First-principles data

We ran DFT (PBEsol) on monoclinic Co5 In1 S8 [C2/m] and found that its theoretical density is 5.314 g/cm3, its nearest-neighbor distance averaged over all atoms is 2.267 Å, its cell parameter a is 16.87 Å, its cell parameter along the b axis is 3.322 Å, its cell length c is 7.663 Å and its interaxial angle β in the conventional cell is 104.3 °.
When hexagonal iron disilicide [P6/mmm] is calculated with PBEsol+SOC, the magnetization M is 0.82 μ_B/atom.
When orthorhombic ordered PbSe₀.₅Te₀.₅ [Pmn2₁] is calculated with rev-vdW-DF2, the enthalpy of formation is -0.46 eV per atom.
We ran SG4 on Pd6Ni2AuSn3 [C2/m] and found that its V/N is 15.3 Å³ per atom.
We ran LMBJ on C6N4 [P21/c] (at 8 GPa) and found that its calculated band-gap energy is 1.85 eV.
When tetragonal At2 Cl2 Cs2 Ge1 [I4/mmm] (using the Cs₂SnCl₂At₂ cell parameters) is calculated with SCAN, the calculated lowest direct bandgap is 1.731 eV.
When La6CuAuAl6Si4 [P-62m] (+3% biaxial strain in the (0001) plane) is calculated with optPBE-vdW, the electronic density of states near the Fermi level (within about 0.4 eV) is 0.492 states/eV per atom.
We ran DFT (PBEsol) on tetragonal Co1 Ni2 Pt1 Ru2 [P4mm] (using the Fe₂CoPtNi₂ cell parameters) and found that its nearest-neighbor distance averaged over all atoms is 2.500 Å and its ⟨dNN⟩ (Ru site, 12-fold coordination) is 2.527 Å.
When AgNCO [R3m] is calculated with HSE06 hybrid DFT, the electron effective mass m* is 0.71 m₀.
We ran HSE12+SOC on tetragonal Ga2 Nb1 V2 [P4/mbm] (-1.6% axial strain in the [110] direction) and found that its electronic density of states near the Fermi level (within about 0.2 eV) is 0.330 states/eV per atom.
We ran DFT (PBEsol) on W3Pt2 [P63/mmc] and found that its V/N is 18.0 Å³ per atom.
When rhombohedral Al1 Nb2 Ru4 Ti1 [R-3m] ((0001) in-plane biaxial strain of +2%, no out-of-plane cell relaxation) is calculated with r2SCAN meta-GGA, the nearest-neighbor distance averaged over all atoms is 2.679 Å, the shortest Al–X distance (X in the first shell) is 2.695 Å and the largest Al–ligand distance in the first coordination shell is 2.728 Å.